DFT results

| Compound | Space group | System | Method | Remark | Surface energy per unit area [J m-2] |
|---|---|---|---|---|---|
| Ti2RuRh | Fm-3m | (110) surface, 6.5 Å film | DFT-PBEsol | - | 2.28 |
| (100) CrAu8Ag2 surface | P-1, no. 2 | 9.8 Å film | rMS-RPBEl | not the ground state; doubtful: it includes the strain energy of another functional's geometry | 0.98 |
| (010) Hf2Co4Ga3 surface | C2/m, no. 12 | 8.6 Å film | DFT-HSE06 | doubtful: it includes the strain energy of another functional's geometry | 1.63 |
| HfS2 | Fd-3m | (001) surface, 7.7 Å film | r²SCAN+D3(BJ) | - | 0.77 |
| strontium dioxide (SrO2) | C2/c, no. 15 | (010) surface plane, 7.6 Å film | mBEEF | doubtful: it includes the strain energy of another functional's geometry | 1.02 |
| (100) Al3BP3As surface | Pmm2, no. 25 | 9.2 Å film | vdW-DF3-opt2 | doubtful: it includes the strain energy of another functional's geometry | 0.96 |
| (010) PdAuBi4 surface | P2_1/c, no. 14 | 10.2 Å film | DFT-PBEsol | - | 0.42 |
| PtIn5 | P21/m | (100) surface, 12.5 Å film | r²SCAN+SOC | doubtful: it includes the strain energy of another functional's geometry | 0.58 |
| (010) Sr2CdTeO6 surface | C2/m, no. 12 | 5.7 Å film | DFT-HSE06 | - | 1.03 |
| (010) Ba2CaUO6 surface | P2_1/c, no. 14 | 12.2 Å film | SevenNet-l3i5 (machine-learned potential) | - | 0.96 |
| (100) Zn5SSe2Te2 surface | I-4m2, no. 119 | 8.2 Å film | r²SCAN+D4 | - | 0.46 |
| ferrous niobate (FeNb2O6) | C2/m, no. 12 | (001) surface plane, 17.9 Å film | r²SCAN+rVV10 | - | 1.27 |
| (10-11) Ti7Sn4 surface | R-3m, no. 166 | 9.5 Å film | PET-OMAD-S (machine-learned potential) | - | 1.69 |
| (110) Cs2RbGaF6 surface | Fm-3m, no. 225 | 6.5 Å film | rev-vdW-DF2 | doubtful: it includes the strain energy of another functional's geometry | 0.41 |
| HfCoSi | Pnma | (010) surface, 3.8 Å film | r²SCAN+rVV10 | - | 2.83 |
| BaRuCoO5 | C2/c | (010) surface, 9.3 Å film | DFT-r2SCAN | doubtful | 1.68 |